| formula | symmetry | case | functional | remark | E_vac − E_CBM [eV] | expt. |
|---|---|---|---|---|---|---|
| VMoNbS6 | Cm, No. 8 | 2D form, 1 layer | r2SCAN+D3(BJ) | - | 5.93 | - |
| MgH2OCl2 (001) surface | Pnma, No. 62 | 11.3 Å film | r2SCAN | - | 2.59 | - |
| TeO3 | - | 2D form | r2SCAN | - | 6.27 | - |
| Ga2Ti2O7 (010) surface | P21/c, No. 14 | 9.8 Å film | PBEsol | - | 4.45 | - |
| Li3LaAs2 | - | thin (10-10)-oriented layer, about 11 Å thick, with Cu for the outermost Li | HSEsol | - | 4.46 | - |
| In2TiF6 | C2/m | (010) surface, 15.0 Å film | r2SCAN | - | 4.65 | - |
| K2BC3N3 (010) surface | Fdd2, No. 43 | 13.3 Å film | PBEsol | - | 1.57 | - |
| ordered MoSe1.5Te0.5 | - | neutral vacancy on the Te sublattice (V_Te) in a sheet, 36-atom cell | PBEsol | doubtful | 4.45 | - |
| Ca2SF2 | - | thin (11-20)-oriented layer, about 10 Å thick (on the ordered crystal's own axes), with Pb for the outermost Ca | PBEsol | - | 2.77 | - |
| GeP | R-3m, No. 166 | 2D form, 1 layer | r2SCAN | - | 4.41 | - |
| Cs2Rb2OAt2 (100) surface | I4/mmm, No. 139 | 14.2 Å film | r2SCAN | - | 1.56 | - |
| CuAlF6 | R-3 | (11-20) surface, 4.8 Å film | HSE06 | - | 9.05 | - |
| ZnO (110) surface | I4cm, No. 108 | 13.5 Å film | PBEsol | - | 4.75 | ZnO (wurtzite, P63mc): electron affinity 4.35 eV |
| ScAgTe2 (001) surface | P-421m, No. 113 | 18.2 Å film | LDA | - | 4.57 | - |
| RbTlI2 (10-10) surface | R-3m, No. 166 | 4.3 Å film | r2SCAN | - | 3.46 | - |
| ordered Cd0.5Zn0.5S (110) surface | Pmn21, No. 31 | 10.2 Å film | r2SCAN | - | 3.93 | - |
| Hf3TiS8 | R-3m | sheet, 1 layer | r2SCAN+D3(BJ) | - | 5.52 | - |
| GaAlBAs3 (100) surface | Imm2, No. 44 | 3.8 Å film | HSE06 | - | 3.51 | - |
| PdSeICl | P-1, No. 2 | 2D form, 1 layer | r2SCAN+rVV10 | - | 4.76 | - |
| CuC4NH3I | P-1, No. 2 | 2D form, 1 layer | rev-vdW-DF2 | - | 3.84 | - |
| BeCdSe2 (100) surface | Pmn21, No. 31 | 11.7 Å film | r2SCAN+SOC | - | 3.58 | - |
| Pb4SnS5 (110) surface | I4/m, No. 87 | 19.7 Å film | r2SCAN | - | 3.44 | - |
| α-cristobalite AlPO4 (110) surface | - | 5.1 Å film | LDA | - | 2.92 | - |
| CaTlTeI | - | 2D form | r2SCAN+D3(BJ) | doubtful | 3.49 | - |
| BaBi2O4 | C2/m, No. 12 | 2D form, 1 layer | rev-vdW-DF2 | - | 1.51 | - |
| CdIn4As4Se (11-20) surface | R3m, No. 160 | 8.6 Å film | LDA | - | 4.45 | - |
| ordered ScSbS0.5Te2.5 | - | 2D form | r2SCAN | doubtful | 4.27 | - |
| MgZrO3 (0001) surface | R-3, No. 148 | 9.4 Å film | r2SCAN+D3(BJ)-ATM | - | 1.04 | - |
| ZrPt2Se5Te | Cm, No. 8 | 2D form, 3 layers | HSE06+D3 | doubtful | 4.30 | - |
| Al6PAs5 (100) surface | C2, No. 5 | 12.0 Å film | r2SCAN | - | 4.25 | - |
| ordered Cd0.2Hg0.8Se0.2Te0.8 (010) surface | Imm2, No. 44 | 6.8 Å film | TM | - | 4.29 | - |
| Y2Ti2O5S2 (101) surface | I4/mmm, No. 139 | 11.1 Å film | PBEsol | - | 3.85 | - |